DFT results

compound  system  method  remark  result
isolated slab with 6 metal-atom layers built from bulk ferroelectric Pca21 ZrO2 in the (001) orientation  polar axis c, with 1 × (O replaced by 2 F) on each face per 27 Å² cell, faces named by its polarization as cut  HSE06 on r2SCAN+rVV10 geometries  not checked against measurements; the film left that phase as it relaxed, and what it became depends on the search; rough, as the bare film leaves this phase  energy change from the bare film (per O replaced by 2 F, taking up HF and giving off H2O, negative if favorable) -2.631 eV
slab model of the tetragonal Hf0.5Zr0.5O2 (110) surface (P42/nmc, free-standing, 6 cation layers)  indexed on a 3.6 × 3.6 × 5.2 Å cell, Hf and Zr in alternate planes, with 1 × (3 O replaced by 2 N) on each face per 26 Å² cell  one-shot HSE06 on r2SCAN+rVV10 orbitals and geometries  not checked against measurements; the bare film is only metastable; it may have no barrier to the lower form; only metastable  energy change from the bare film (per 3 O replaced by 2 N, taking up NH3 and giving off H2O, negative if favorable) 4.634 eV; change in ionisation energy from the bare film (from the bulk band edge, mean of both faces) -0.59 eV